formula; space group; system; method; remark; vacuum work function [eV]
IrTiSc; -; thin (001)-oriented layer, slab thickness of about 8 Å, indexed in the ordered cell, Sc atoms nearest the surface replaced with Y; PBEsol; -; 2.99
rhombohedral AgPt3 (11-20); R-3m, #166; 4.1 Å thick; r2SCAN; -; 4.99
MnPdS2; R-3m; (10-10) surface, 3.6 Å film; HSE06; doubtful; 5.11
orthorhombic ordered HfZr0.5Ti0.5N (010); Amm2, #38; 3.7 Å thick; r2SCAN; -; 3.75
rhombohedral IrLa2Ca (11-20); R-3m, #166; 6.2 Å thick; BEEF-vdW; -; 3.01
orthorhombic AlAu2 (110); Cmc21, #36; 9.6 Å thick; PBEsol; -; 4.69
PdRhAs; -; thin (10-10)-oriented layer, slab thickness of about 11 Å, indexed in the ordered cell, Pd atoms nearest the surface replaced with Ni; PBEsol; -; 4.79
CuHf6Te2; -; thin (10-10)-oriented layer, slab thickness of about 13 Å, indexed in the ordered cell, Hf atoms nearest the surface replaced with Sn; r2SCAN; -; 4.35
orthorhombic CrCoAs2 (100); Pmn21, #31; 3.5 Å thick; rMS-RPBEl; -; 4.94
Ir3Ni; Pmmm; (110) surface, 6.5 Å film; LDA; -; 5.31
tetragonal Zn2PdY3 (110); P4/mmm, #123; 5.0 Å thick; HSE06; -; 3.20
tetragonal NiRhLaP2 (100); P4/nmm, #129; 6.1 Å thick; PBEsol; -; 3.81